Simulation summary

CsRbSr2I6 (cesium rubidium strontium iodide) in P4/mmm, under 2 GPa pressure by PBEsol (remark: doubtful) => hole effective mass (harmonic mean over directions) 1.052 m_e
alpha-cristobalite germanium(IV) oxide in P41212 by rev-vdW-DF2 => hole effective mass (harmonic mean over directions) 2.526 m_e
In3Ga2Al3P8 (indium gallium aluminum phosphide) in Cm, ε_biax = +1.5% in the (001) plane by PBEsol => hole effective mass (harmonic mean over directions) 0.232 m_e, E_strained − E_unstrained 4.664 meV atom⁻¹, mean in-plane stress σ∥ (positive = tensile) 2.268 GPa
H-lanthanum orthoborate in P21/m, uniaxial strain ε = -2% along [001] by mBJ => hole effective mass (harmonic mean over directions) 1.686 m_e
Ga2AlP3 in Cmc21 by revPBE => hole effective mass (harmonic mean over directions) 0.334 m_e
ordered Ge0.5Si0.5O2 in P21/c, ε_biax = +2.4% in the (010) plane by PBE => hole effective mass (harmonic mean over directions) 1.473 m_e, E_strained − E_unstrained 14.24 meV atom⁻¹, mean in-plane stress σ∥ (positive = tensile) 10.69 GPa
Al1 B3 N2 P2 in P-6m2 by rev-vdW-DF2 => hole effective mass (harmonic mean over directions) 0.211 m_e
GaN in P63/mmc by rev-vdW-DF2 (remark: doubtful) => hole effective mass (harmonic mean over directions) 1.652 m_e [expt.: GaN (wurtzite, P63mc): hole mass = 0.8 m_e (approximate)]
ScCu3Se3 in R-3, +3% biaxial strain in the (0001) plane, other dimensions held by PBEsol => hole effective mass (harmonic mean over directions) 0.265 m_e, E_strained − E_unstrained 15.71 meV atom⁻¹, mean in-plane stress σ∥ (positive = tensile) 4.487 GPa
Li2AlInTe4 (lithium aluminum indium telluride) in I-4 by PBEsol => hole effective mass (harmonic mean over directions) 0.429 m_e
Al10 As1 P8 Sb1 in Pm by r2SCAN => hole effective mass (harmonic mean over directions) 0.328 m_e
Pb2ZnBr6 (lead zinc bromide) in I4/mmm by LDA => hole effective mass (harmonic mean over directions) 0.879 m_e
MgSn2ZnO4 (magnesium tin zinc oxide) in P4mm by r²SCAN+rVV10 => hole effective mass (harmonic mean over directions) 0.643 m_e
O6 Si2 Sn1 in C2, ε_biax = +1.6% in the (001) plane by PBEsol (remark: doubtful) => hole effective mass (harmonic mean over directions) 2.946 m_e
Cd1 Mg3 S3 Se3 Zn2 in P31m, uniaxial strain ε = +2.4% along [0001] by PBEsol => hole effective mass (harmonic mean over directions) 0.335 m_e, E_strained − E_unstrained 2.858 meV atom⁻¹, σ (uniaxial, tension positive) 1.679 GPa
Se2 Te1 Zn3 in Imm2 by PBE => hole effective mass (harmonic mean over directions) 0.201 m_e
ordered Si0.25Ge0.75O2 in Immm by PBEsol+D3 => hole effective mass (harmonic mean over directions) 1.271 m_e
ZrPtS4 (zirconium platinum sulfide) in C2/m, uniaxial strain ε = -1.6% along [001] by optB88-vdW (remark: doubtful) => hole effective mass (harmonic mean over directions) 0.737 m_e
ordered In0.125Al0.875N in P4/mmm by PBEsol => hole effective mass (harmonic mean over directions) 0.434 m_e
orthorhombic silicon(IV) sulfide in Ibam, under 2 GPa pressure by LDA => hole effective mass (harmonic mean over directions) 1.134 m_e
BiSeCl in Pnma, +3.38% shear strain between [010] and [001] by GLLB-SC => hole effective mass (harmonic mean over directions) 1.196 m_e
Li2VNbO6 (lithium vanadium niobium oxide) in P4/m by r2SCAN => hole effective mass (harmonic mean over directions) 1.786 m_e
SiGe in P-3m1 by r2SCAN => hole effective mass (harmonic mean over directions) 0.193 m_e
Y2InGaO6 in P-6m2, +3% biaxial strain in the (0001) plane, other dimensions held by PBEsol => hole effective mass (harmonic mean over directions) 1.136 m_e, mean in-plane stress σ∥ (positive = tensile) 9.352 GPa
Sr2PbSnF8 (strontium lead tin fluoride) in P4mm by PBE+D3(BJ) => hole effective mass (harmonic mean over directions) 2.243 m_e
Li2TaNbO6 in R-3 by PBEsol => hole effective mass (harmonic mean over directions) 1.780 m_e
ordered WS1.5Se0.5, two-dimensional crystal, uniaxial strain εxx = +1.5%, x ∥ shortest lattice vector by GFN1-xTB (tight binding) (remark: doubtful) => hole effective mass (harmonic mean over directions) 0.705 m_e
ordered Sn0.2Si0.8C in P3m1, uniaxial strain ε = +2% along [1-100] by PBEsol => hole effective mass (harmonic mean over directions) 0.597 m_e, E_strained − E_unstrained 5.223 meV atom⁻¹, σ (uniaxial, tension positive) 7.481 GPa
Al2ScN3 (aluminum scandium nitride) in P3m1, uniaxial strain ε = +4.5% along [1-100] by vdW-DF2 (remark: doubtful) => hole effective mass (harmonic mean over directions) 2.453 m_e
ordered W0.5Mo0.5S2 in Pmma, under 2 GPa pressure by GFN1-xTB (tight binding) => hole effective mass (harmonic mean over directions) 0.754 m_e
Ge2 O8 Pb1 Si1 in Cmm2 by r2SCAN => hole effective mass (harmonic mean over directions) 1.513 m_e
O8 Si1 Ti3 in C2/m by GFN1-xTB (tight binding) => hole effective mass (harmonic mean over directions) 1.041 m_e